Q: What does r2SCAN meta-GGA give for Ac2N2Te (C2/c)?
A: The mean atomic volume is 24.2 A^3/atom.

Task: estimate the r2SCAN meta-GGA result for AgCuOTe (P4/nmm).
Answer: mean atomic volume 19.5 A^3/atom

Task: estimate the r2SCAN meta-GGA result for Ba12SrAu6 (Im-3).
Answer: mean atomic volume 46.9 A^3/atom

Task: estimate the r2SCAN+U result for NaGd2WO6 (C2/m).
Answer: mean atomic volume 13.3 A^3/atom

Task: estimate the r2SCAN meta-GGA result for Ta3Mn2 (P4/mmm).
Answer: mean atomic volume 14.9 A^3/atom

Q: What does r2SCAN meta-GGA give for WFe3 (P4/mmm)?
A: The mean atomic volume is 12.6 A^3/atom.

Q: What does r2SCAN meta-GGA give for Cr5Rh6Ge (Immm)?
A: The mean atomic volume is 13.6 A^3/atom.

Q: What does r2SCAN meta-GGA give for La4Pd2Sn5 (C2/m)?
A: The mean atomic volume is 27.5 A^3/atom.

Q: What does r2SCAN meta-GGA give for Ta3RuAl2C (Fd-3m)?
A: The mean atomic volume is 14.2 A^3/atom.

Q: What does r2SCAN+rVV10 give for La3InTe6 (Cmc21)?
A: The mean atomic volume is 36.6 A^3/atom.

Q: What does r2SCAN meta-GGA give for Sr4Pt (Pm-3m)?
A: The mean atomic volume is 44.5 A^3/atom.

Q: What does r2SCAN meta-GGA give for Mn2FeS4 (Imma)?
A: The mean atomic volume is 18.6 A^3/atom.

Q: What does r2SCAN meta-GGA give for Ca2PdPt4Ga3 (P-4m2)?
A: The mean atomic volume is 18.5 A^3/atom.

Task: estimate the r2SCAN meta-GGA result for PrAu2Al2 (P4/nmm).
Answer: mean atomic volume 20.4 A^3/atom

Task: estimate the r2SCAN meta-GGA result for Zr11Os4 (Fm-3m).
Answer: mean atomic volume 20.4 A^3/atom

Task: estimate the r2SCAN+rVV10 result for Pd2AuBi4 (R-3m).
Answer: mean atomic volume 24.6 A^3/atom